formula	symmetry	case	functional	remark	result
amorphous indium zinc oxide with an atomic In:Zn ratio of 1:5	-	Zn atom (neighbours O at 1.98, 2.01 and 2.02 Å; H at 1.69 Å; nearest metal Zn at 2.79 Å; 1.68 Å from the defect) at an O vacancy holding one H (charge -1; as H on metal; the missing O was bonded to 4 Zn; nearest metals Zn at 1.8 Å, Zn at 1.9 Å, Zn at 2.1 Å, Zn at 2.7 Å and Zn at 3.1 Å)	r2SCAN ΔSCF	not checked against measurements; a learned potential made the glass; it may ionize in a larger cell; metals trap two of the electrons, and in HSE06 such forms are almost never as stable as charge +1; without the cell's charged background, about 0.2 eV higher per unit of positive charge	XPS chemical shift ΔEb of the Zn 2p level relative to its mean in the defect-free film 0.65 eV
InGaZnO₄ (amorphous, quench rate = 3 K/ps)	-	O atom (bonded to 1 In and 2 Ga; 3.16 Å from the defect) at an O vacancy (charge +2; the missing O was bonded to 1 In, 1 Ga and 1 Zn; nearest metals Ga at 2.2 Å, In at 2.3 Å, Zn at 2.3 Å, Zn at 2.7 Å and Zn at 3.2 Å)	HSE06 on r2SCAN geometries	such values missed their lab check; a learned potential made the glass	¹⁷O quadrupolar coupling constant C_Q 5.14 MHz
the reaction Mo(N(CH3)2)4* → Mo(CH3NCH2)(N(CH3)2)3* + H* on Mo(321)	-	-	harmonic transition-state theory on RPBE//rev-vdW-DF2	the barrier may be far too high, as the path may not begin at the reactant's lowest pose	log10 of the forward rate constant in s⁻¹ at 200 °C 8.2; log10 of the forward rate constant in s⁻¹ at 300 °C 9.1; log10 of the forward rate constant in s⁻¹ at 400 °C 9.7; common logarithm of the rate constant of the back reaction in s⁻¹ per site, at 300 °C and unit coverages -2.4; log10 of the reactive sticking coefficient at 300 °C -4.8
gas-phase ion-pair formation e⁻ + α-terpinene → C7H9⁻ (SMILES CC1=CC=[C]CC1) + iPr⁺ + e⁻	-	parent molecule: 1-isopropyl-4-methyl-1,3-cyclohexadiene	CCSD(T)//ωB97X-D3(BJ)	not checked against measurements	0 K thermochemical limit for the reaction 10.75 eV
H-terminated Si(001)-(2×1)	-	reaction H(g) + H* → H2(g) (abstraction by a radical) at a surface Ge atom next to Ge, 2.36 nm² cell	HSE06-D3(BJ)//r2SCAN+rVV10	not checked against measurements	E_rxn (separated products vs. separated reactants) -1.36 eV; reaction energy to the adsorbed product state, referenced to the separated reactants, before desorption -1.40 eV; product desorption energy 0.04 eV
dissociative electron capture by BeO to give Be + O⁻ in the gas phase	-	-	PBE0-D3(BJ)//ωB97X-D3(BJ)	not checked against measurements	0 K thermochemical limit for the reaction 3.03 eV
dissociative electron attachment to gas-phase TaOBr₂ yielding O⁻ and TaBr₂	-	-	CCSD(T)//ωB97X-D3(BJ)	not checked against measurements; a ground state's spin is unsure	0 K thermochemical limit for the reaction 6.77 eV
the reaction C2H2* + O* → CHC* + OH* on W(110)	-	-	harmonic transition-state theory on optB88-vdW//rev-vdW-DF2	the same calculation in rev-vdW-DF2 missed its lab check on barriers	log10 of the forward rate constant in s⁻¹ at 200 °C, per site at unit coverages -6.5; log10 of the forward rate constant in s⁻¹ at 300 °C, per site at unit coverages -3.0; log10 of the forward rate constant in s⁻¹ at 400 °C, per site at unit coverages -0.6; common logarithm of the rate constant of the back reaction in s⁻¹ per site, at 300 °C and unit coverages 8.1
monoclinic (P21/c) HfO2 with Al on 3.12% of the cation sites and F on 1.56% of the anion sites	-	stress-free, one quasi-random Hf31AlO63F cell	DFT (PBEsol)	not checked against measurements	shortest edge length of the pseudo-cubic unit cell 5.092 Å; bpc (apc ≤ bpc ≤ cpc) 5.158 Å; pseudocubic long-axis length 5.279 Å
amorphous Si3N4 with 4.3 NH2 and 4.3 NH per nm²	-	etch step (*N)3SiF + HF(g) + H2O(g) → (*N)2SiF2 + *NH + H2O(g) (HF breaking the Si-N back bond, with H2O as the proton's relay), at a site where one Si atom starts bonded to F at 1.59, N at 1.73, N at 1.76, N at 1.78 Å, 1.16 nm² cell	r2SCAN+rVV10	this method missed its lab check on barriers; its edge-sharing tetrahedra may be unusually reactive; one patch of a glass that a learned potential made; one site of one small amorphous model; the surface is metastable, as it has a lower form	intrinsic activation energy (relative to the adsorbed reactant) 1.23 eV; transition state energy with respect to the separated reactants -0.31 eV
surface reaction CH₃CHCH(ads) → CH₃CCH(ads) + H(ads) on the Mo/N-terminated (001) plane of β-Mo₂N	-	-	rev-vdW-DF2	not checked against measurements	energy of reaction with all species adsorbed separately -0.12 eV
polar orthorhombic (Pca21) HfO₂ with Bi on 12.5% of the cation sites and compensating vacancies on 3.12% of the O sites	-	stress-free, one quasi-random Hf28Bi4O62 cell	r2SCAN+rVV10	-	Bi effective coordination number 5.6; average bond distance of Bi to its bonded neighbors 2.285 Å; Hf effective coordination number 6.4; average bond distance of Hf to its bonded neighbors 2.121 Å; O effective coordination number 3.2; average bond distance of O to its bonded neighbors 2.131 Å
a-SiO₂ (4.1 OH/nm²)	-	tricarbonyl(trimethylenemethane)ruthenium adsorbed on a full inhibitor layer of (tert-butyl)(dimethylamino)dimethylsilane (bound by SiMe2(tBu)(NMe2) + H* → SiC6H15* + C2H7N; 2.1 per nm²), 1.45 nm² cell	rev-vdW-DF2//r2SCAN+rVV10	not checked against measurements; one patch of a glass that a learned potential made; the slab has a lower form	non-dissociative adsorption energy (negative if bound) -0.58 eV
4H-SiC(0001) with 1 ML of OH (one atop each surface Si)	-	reaction O-H* + MoOCl4 → O-MoCl4(OH)*, 0.98 nm² cell, gas at 10 Pa	transition-state theory on optB88-vdW//r2SCAN+rVV10	r2SCAN+rVV10 missed its lab check on sticking probabilities; a lower path may exist; an electron probably moves on adsorption; on the hexagonally stacked one of this polytype's two terraces; with estimated vibrations	log10 of the first-order rate constant for reaction of the adsorbed species, in s⁻¹, at 250 °C -0.4
MeNH2 adsorbed on amorphous HfO2 with 6.7 OH per nm²	-	coverage 0.84 per nm², intact	rev-vdW-DF2//r2SCAN+rVV10	not checked against measurements; one small patch, and a learned potential made the glass	energy of adsorption, negative when adsorption is favorable -1.10 eV
isolated iron adatom on an unsupported 2H-WSe₂ monolayer	-	-	r2SCAN+rVV10 + SOC	such values missed their lab check	(0/+1) thermodynamic transition level above the valence band edge 0.52 eV; (0/+1) thermodynamic transition level below the conduction band edge 0.89 eV; (+1/0) charge transition level relative to the vacuum level -4.57 eV; (−1/0) thermodynamic transition level above the valence band edge 1.71 eV; (−1/0) thermodynamic transition level below the conduction band edge -0.29 eV; (0/-1) charge transition level relative to the vacuum level -3.38 eV
cubic NiAl	No. 221	Pt_Ni defect	RPBE + defect scattering theory	not checked against measurements; spin-orbit coupling would change it	Δρ0/c in the dilute limit 0.826 μΩ cm per at.%
La–Ce co-doped polar o-phase Hf₀.₅Zr₀.₅O₂ (Pca2_1) with La on 12.5% and Ce on 6.25% of cation sites, compensated by vacancies on 3.12% of O sites	-	stress-free, one quasi-random Hf13Zr13La4Ce2O62 cell	DFT-LDA	not checked against measurements; the polar phase is strongly distorted	average high-frequency dielectric constant ε∞ 5.42
molybdenite (MoS₂)	No. 194	Sr_Mo defect	hybrid DFT (HSE06)	a further charge may be stable	max. stable charge state q 0.00 e
cuprite Cu₂O	-	Mg_Cu defect	hybrid DFT (HSE06)	spin-orbit coupling matters here, and is left out; this method missed its lab check	(0/+1) thermodynamic transition level above the valence band edge 1.59 eV; (0/+1) thermodynamic transition level below the conduction band edge 0.44 eV
face-centered cubic Li	-	-	RPBE + Boltzmann transport with electron-phonon scattering	the same calculation in r2SCAN missed its lab check on Hall coefficients for a constant mean free path	weak-field ordinary Hall coefficient at 295 K -1.26 ×10⁻¹⁰ m³/C; Hall mobility limited by electron-phonon scattering at T = 295 K 14 cm2/V·s
cubic VRh₃	No. 221	r2SCAN structure	hybrid DFT (HSE06)	-	ρ₀λ figure of merit in the constant-mean-free-path approximation 10.2 ×10⁻¹⁶ Ω m²
near-interface Si dangling bond backed by three N, Si₃N₄ on the polar faces of Al₀.₂₅Ga₀.₇₅N	-	1.0 Å into the amorphous Si3N4 from interface 2, the N face, (000-1), of Al0.25Ga0.75N against Si3N4, total charge 0, reaction: Si• + H2O → Si-OH + H	RPBE	one path at one site in one model; the released atom ends up bonded, not free; not checked against measurements	initial-state energy relative to the isolated neutral dangling bond and gas-phase H₂O 0.54 eV; relative energy of the transition state (zero: separated neutral dangling bond and H₂O gas molecule) 1.62 eV; final-state energy relative to the isolated neutral dangling bond and gas-phase H₂O 0.86 eV
reactant complex of the gas-phase reaction Si(CH3)2(N(CH3)2)2 + HOSiH2OSiH2OH → Si(CH3)2(N(CH3)2)(OSiH2OSiH2OH) + HN(CH3)2	-	singlet; second reactant: a molecular model of a pair of neighbouring silanols; surface modeled: silica	ωB97X-D3(BJ)	-	distance between the H and N atoms that become bonded in the reaction 1.79 Å; MBO(H–N) for the bond formed during the reaction 0.09
dissociation of adsorbed SiH₂ into SiH* and H* on Si-terminated Mo₃Si(110)	-	-	harmonic transition-state theory on r2SCAN+rVV10//rev-vdW-DF2	the same calculation in rev-vdW-DF2 missed its lab check on barriers	log10 of the forward rate constant in s⁻¹ at 200 °C 11.1; log10 of the forward rate constant in s⁻¹ at 300 °C 11.5; log10 of the forward rate constant in s⁻¹ at 400 °C 11.8
gas-phase dissociation ZnMe(dmae) → Zn(dmae) + CH3	-	dmae: 2-dimethylaminoethoxo	PBE0-D3(BJ)//ωB97X-D3(BJ)	not checked against measurements	bond cleavage energy at 0 K 3.10 eV
gas-phase reaction Ge(tfac)2 → Ge(tfac) + tfac	-	tfac: trifluoroacetylacetonato	a collision-limit estimate on ωB97M(2)//PBE0-D3(BJ)	not checked against measurements	maximum possible log10 k∞ at 200 °C, k∞ in s⁻¹ -16.8; maximum possible log10 k∞ at 300 °C, k∞ in s⁻¹ -10.1; maximum possible log10 k∞ at 400 °C, k∞ in s⁻¹ -5.5
tetragonal WSi₂	No. 139	vacancy-assisted cobalt migration, on W's site, paired with a vacancy of W, rich limits set by the pure elements or spontaneous vacancies, ignoring other compounds	PBEsol on r2SCAN geometries	the same calculation in r2SCAN missed its lab check; may not be converged with the cell's size; an upper bound; diffusion in real samples may be far faster	activation energy for diffusion including vacancy formation in the tungsten-rich limit 9.40 eV; activation energy for diffusion including vacancy formation in the silicon-rich limit 8.06 eV
the reactant complex of the gas-phase oxidative addition Ir(acac)(CO) + HI → IrH(acac)I(CO)	-	singlet; acac: acetylacetonate	ωB97M-V//ωB97X-D3(BJ)	not checked against measurements	ΔH(298 K) relative to separated reactants -121.0 kJ mol⁻¹
solid-phase Rh₄F₂₀	-	molecular crystal, space group P21/c, 2 formula units per primitive cell	rev-vdW-DF2	-	ρ 4.031 g/cm³; lattice parameter along the unique axis 9.839 Å
hexagonal AlN	No. 186	wurtzite structure, in shear on (10-10) along [0001], other stresses relaxed	RPBE	-	shear stress (true) at 21% applied shear strain 21.4 GPa; shear stress (true) at 24.5% applied shear strain 24.1 GPa
amorphous In-Ga-Zn oxide (In:Ga:Zn = 1:3:2)	-	Ga atom (neighbours O at 1.85, 1.86 and 1.90 Å; H at 1.62 Å; nearest metal Ga at 2.83 Å; 1.62 Å from the defect) at an O vacancy holding one H (charge 0; as H on metal; the missing O was bonded to 2 Ga and 1 Zn; nearest metals Ga at 1.8 Å, Ga at 1.9 Å, Zn at 2.6 Å, Ga at 3.5 Å and Zn at 3.6 Å)	LAK on r2SCAN geometries	a learned potential made the glass; this form is never the stable one in HSE06	s-projected atomic spin population (PAW sphere) 0.045 electrons; np↑ − np↓ within the atomic PAW sphere 0.044 electrons; d-projected spin population within the atomic PAW sphere 0.000 electrons